DFT results

Calculations on Cs₂NaBAs₂ (C2/m) with r²SCAN+rVV10 yield an enthalpy of formation of -0.51 eV/atom.